monoclinic Fe<sub>4</sub>Ni<sub>3</sub>PdB<sub>8</sub> (Cm, no. 8) by PBE -> formation energy from the elements -0.28 eV atom⁻¹
HfMoP (P-62m), (10-10) surface, 18.0 Å film by PBE -> calculated band gap E<sub>g</sub> 0.00 eV
rock-salt niobium carbide(001) surface, 11.1 Å thick film by LDA (remark: doubtful: it includes the strain energy of another functional's geometry) -> E<sub>surf</sub> 1.88 J/m² [measured: NbC (Fm-3m): mean surface energy 2.35 J/m²]
monoclinic Cu<sub>4</sub>InGa<sub>3</sub>O<sub>8</sub> (P2/m, no. 10) by HSE06 -> calculated widest band gap in the vicinity of the Fermi level 2.174 eV, calculated gap between the highest occupied and lowest unoccupied levels 2.174 eV
hexagonal MoSeTe (P6<sub>3</sub>mc, no. 186), 2D slab, 1 layer thick by PBE+D3(BJ) -> formation energy from the elements -0.34 eV atom⁻¹
rhombohedral InGaAsSb (R3m, no. 160), neutral As-on-Sb antisite defect (As<sub>Sb</sub>), 28 atoms per supercell by LDA -> N(E) within ~0.4 eV of E<sub>F</sub> 0.122 states/eV per atom
W (Im-3m), (111) surface, 10.9 Å film by LDA (VWN) (remark: doubtful: it includes the strain energy of another functional's geometry) -> E<sub>surf</sub> 3.89 J/m² [measured: W (bcc, Im-3m): mean surface energy 2.8 J/m²]
monoclinic La<sub>4</sub>N<sub>3</sub>F<sub>3</sub> (P2/m, no. 10) by PBEsol -> F–neighbour distance averaged over the 4 closest atoms 2.656 angstrom